At the r2SCAN meta-GGA level, Cu4TiTe4 (space group I-42m, No. 121) (under uniaxial strain of +1.5% in the [110] direction) (remark: without LO-TO splitting) shows a highest-frequency Γ mode without LO–TO splitting of 280 cm⁻¹.

At the PET-OMAD-S (machine-learned potential) level, Na5AuO2Te (space group P4/mmm, No. 123) (remark: without LO-TO splitting) shows a highest-frequency Γ mode without LO–TO splitting of 606 cm⁻¹.

At the PET-MAD-S 1.6 (machine-learned potential) level, Si6GeCSn4 (space group C2) (remark: without LO-TO splitting) shows a highest-frequency Γ mode without LO–TO splitting of 593 cm⁻¹.

At the PET-MAD-S 1.6 (machine-learned potential) level, In2B3P4As (space group R3m, No. 160) (remark: without LO-TO splitting) shows a highest-frequency Γ mode without LO–TO splitting of 740 cm⁻¹.

At the PET-MAD-S 1.6 (machine-learned potential) level, CdSn2Se2Te (space group P3m1) (+1.5% biaxial strain in the (0001) plane) (remark: without LO-TO splitting) shows a highest-frequency Γ mode without LO–TO splitting of 146 cm⁻¹.

At the DFT (PBEsol) level, magnesium gallium selenide (space group P-42m, No. 111) (remark: without LO-TO splitting) shows a highest-frequency Γ mode without LO–TO splitting of 300 cm⁻¹.

At the DFT (PBEsol) level, Nb2Ni4Al3Ge3 (space group I4/mmm, No. 139) (P = 5 GPa) (remark: without LO-TO splitting) shows a highest-frequency Γ mode without LO–TO splitting of 346 cm⁻¹.

At the r2SCAN meta-GGA level, Cs3RbAu2AsP (space group Pm) (on the lattice of Cs3KAu2AsP) (remark: without LO-TO splitting) shows a highest-frequency Γ mode without LO–TO splitting of 292 cm⁻¹.

According to MACE-MPA-0 (machine-learned potential), Co2MnNiB2 (space group Fmm2, No. 42) (+2.25% shear, axes [001] and [100]) (remark: without LO-TO splitting) has a highest-frequency Γ mode without LO–TO splitting of 498 cm⁻¹.

According to MACE-MPA-0 (machine-learned potential), CaTiNi2 (space group P4/mmm, No. 123) (remark: without LO-TO splitting) has a highest-frequency Γ mode without LO–TO splitting of 204 cm⁻¹.

At the SOGGA level, vanadium aluminum carbide MAX phase (under uniaxial strain of -3% in the [11-20] direction) (remark: without LO-TO splitting) shows a highest-frequency Γ mode without LO–TO splitting of 758 cm⁻¹.

According to MACE-MPA-0+D3(BJ) (machine-learned potential), Ba3SiO (space group Imma) (remark: without LO-TO splitting) has a highest-frequency Γ mode without LO–TO splitting of 291 cm⁻¹.